Relaxed structures from a DFT study of Fe in place of Ti paired with a vacancy of O at the 180° domain wall on (100) in tetragonal BaTiO3

They can include metastable forms and reference structures, such as a clean host or a free molecule. Learned potentials proposed many of the starting structures, and made any amorphous part.

The defect with the wall at one place (Ba36FeO107Ti35, charge +1, net moment 5 μB), relaxed in r2SCAN+rVV10:
179
Lattice="8.3186 0 0 0 7.8106 0 -0.0004 0 35.1627" pbc="T T T"
Ba 4.146 0.018 0.002
Ba 8.303 0.019 0.003
O 2.065 1.97 0.002
O 6.225 1.971 0.002
Ba 4.146 3.924 0.002
Ba 8.303 3.924 0.003
O 2.065 5.877 0.003
O 6.225 5.876 0.002
O 2.116 0.018 1.959
O 6.275 0.018 1.958
O 0.106 1.971 1.963
Ti 1.933 1.972 1.955
O 4.263 1.971 1.962
Ti 6.092 1.972 1.957
O 2.116 3.923 1.958
O 6.275 3.924 1.958
O 0.105 5.876 1.963
Ti 1.934 5.877 1.956
O 4.263 5.876 1.963
Ti 6.092 5.877 1.957
Ba 4.089 0.018 3.911
Ba 8.246 0.018 3.911
O 2.112 1.972 3.921
O 6.271 1.971 3.918
Ba 4.088 3.924 3.911
Ba 8.246 3.924 3.911
O 2.112 5.875 3.92
O 6.271 5.877 3.918
O 2.111 0.019 5.875
O 6.269 0.019 5.875
O 0.107 1.971 5.87
Ti 1.929 1.97 5.853
O 4.263 1.971 5.87
Ti 6.087 1.971 5.859
O 2.111 3.924 5.88
O 6.269 3.924 5.873
O 0.107 5.877 5.87
Ti 1.93 5.877 5.858
O 4.264 5.877 5.87
Ti 6.087 5.876 5.859
Ba 4.09 0.017 7.818
Ba 8.247 0.018 7.817
O 2.113 1.966 7.838
O 6.273 1.972 7.83
Ba 4.09 3.925 7.817
Ba 8.246 3.924 7.816
O 2.113 5.882 7.838
O 6.274 5.875 7.829
O 2.113 0.02 9.81
O 6.271 0.018 9.782
O 0.112 1.971 9.78
Ti 1.934 1.973 9.752
O 4.263 1.972 9.781
Ti 6.088 1.973 9.761
O 2.114 3.923 9.783
O 6.271 3.922 9.786
O 0.11 5.876 9.78
Ti 1.933 5.874 9.764
O 4.265 5.876 9.78
Ti 6.091 5.877 9.76
Ba 4.092 0.017 11.716
Ba 8.253 0.019 11.72
O 6.278 1.968 11.739
Ba 4.087 3.927 11.724
Ba 8.257 3.923 11.723
O 6.282 5.878 11.732
O 2.114 2.001 11.767
O 2.111 5.846 11.762
O 2.119 0.018 13.659
O 6.266 0.02 13.688
O 0.122 1.976 13.703
Ti 1.947 1.96 13.665
O 4.262 1.98 13.686
Ti 6.087 1.98 13.659
O 6.274 3.922 13.68
O 0.11 5.874 13.689
Ti 1.937 5.89 13.688
O 4.266 5.87 13.674
Ti 6.098 5.874 13.655
O 2.117 3.921 13.809
Ba 8.22 0.019 15.605
O 6.262 1.981 15.639
Ba 8.214 3.937 15.621
Ba 4.126 3.955 15.628
O 6.269 5.866 15.617
Ba 4.164 7.808 15.587
O 2.15 1.793 15.722
O 2.117 6.028 15.7
O 6.256 0.038 17.58
O 0.154 1.897 17.58
O 4.2 1.923 17.58
Ti 6.06 1.96 17.58
Ti 1.969 2.135 17.58
O 2.076 3.91 17.581
O 6.251 3.907 17.58
Fe 1.897 5.783 17.581
O 0.011 5.933 17.58
O 4.295 5.918 17.58
Ti 6.139 5.888 17.58
O 2.147 1.79 19.437
O 6.258 1.982 19.522
Ba 8.212 3.936 19.541
Ba 4.123 3.954 19.533
O 6.265 5.867 19.544
O 2.114 6.029 19.46
Ba 8.217 0.019 19.556
Ba 4.162 7.807 19.573
O 2.113 3.92 21.353
O 2.12 0.018 21.507
O 6.264 0.021 21.476
O 0.117 1.975 21.456
Ti 1.947 1.961 21.497
O 4.254 1.981 21.472
Ti 6.085 1.978 21.501
O 6.274 3.923 21.484
O 0.104 5.875 21.469
Ti 1.937 5.89 21.474
O 4.258 5.868 21.483
Ti 6.096 5.873 21.506
Ba 8.301 0.019 23.44
O 2.066 2.002 23.396
O 6.224 1.968 23.425
Ba 4.135 3.926 23.444
Ba 8.305 3.924 23.437
O 2.063 5.843 23.401
O 6.226 5.879 23.432
Ba 4.14 0.017 23.452
O 2.007 0.019 25.352
O 6.173 0.018 25.383
Ti 2.19 1.974 25.417
O 4.018 1.971 25.389
Ti 6.357 1.973 25.407
O 8.187 1.972 25.389
O 2.008 3.921 25.381
O 6.171 3.923 25.377
Ti 2.189 5.875 25.404
O 4.018 5.876 25.389
Ti 6.358 5.877 25.407
O 8.188 5.876 25.39
Ba 0.04 0.018 27.35
O 2.018 1.964 27.329
O 6.177 1.973 27.337
O 2.017 5.882 27.33
O 6.177 5.874 27.338
Ba 4.202 0.018 27.35
Ba 0.039 3.925 27.351
Ba 4.202 3.925 27.35
O 2.019 0.019 29.293
O 6.179 0.018 29.292
Ti 2.201 1.971 29.316
O 4.023 1.971 29.297
Ti 6.362 1.972 29.31
O 8.186 1.971 29.298
O 2.019 3.923 29.287
O 6.179 3.923 29.295
Ti 2.201 5.878 29.31
O 4.023 5.877 29.297
Ti 6.362 5.877 29.31
O 8.185 5.877 29.298
O 2.019 1.972 31.247
O 6.178 1.97 31.249
O 2.019 5.875 31.247
O 6.178 5.877 31.25
Ba 0.042 0.018 31.257
Ba 4.203 0.018 31.257
Ba 0.042 3.924 31.257
Ba 4.203 3.924 31.257
O 2.014 0.019 33.209
O 6.174 0.018 33.21
Ti 2.197 1.971 33.214
O 4.025 1.971 33.205
Ti 6.357 1.972 33.212
O 8.186 1.971 33.205
O 2.014 3.924 33.21
O 6.174 3.923 33.209
Ti 2.197 5.876 33.212
O 4.025 5.877 33.205
Ti 6.357 5.877 33.212
O 8.186 5.877 33.205
